Calculated properties

We ran r2SCAN+rVV10 on K₂HgSnI₄ (C2/m) and found that its effective electron mass in the b direction is 0.25 mₑ, its effective mass of electrons at an angle of 6° to [10−1] is 2.4 mₑ and its effective mass of electrons at an angle of 18° to [101] is 6.2 mₑ.